{"compound": "amorphous InGaZnO4 of low density (5.24 g/cm³)", "system": "Ga atom (bonded to 4 O; 3.80 Å from the defect) at an O vacancy (charge 0; the missing O was bonded to 2 Ga and 1 Zn; nearest metals Zn at 1.5 Å, Ga at 1.5 Å, Ga at 2.6 Å, In at 3.3 Å and In at 3.8 Å)", "method": "LAK on r2SCAN geometries", "remark": "such values missed their lab check; a learned potential made the glass; includes a lasting rearrangement of the glass", "⁷¹Ga QCC (C_Q) [MHz]": 18.4}
{"compound": "non-crystalline Ga2O3", "system": "Ga atom (bonded to 4 O; to 5 O without the defect; 3.10 Å from the defect) at interstitial H (charge -1; as a hydroxyl; nearest metals Ga at 2.0 Å, Ga at 2.5 Å, Ga at 2.5 Å, Ga at 3.1 Å and Ga at 3.7 Å)", "method": "r2SCAN meta-GGA", "remark": "such values missed their lab check; a learned potential made the glass; metals trap two of the electrons, and in HSE06 such forms are almost never as stable as charge +1", "⁷¹Ga QCC (C_Q) [MHz]": 21.2, "EFG asymmetry parameter η": 0.25}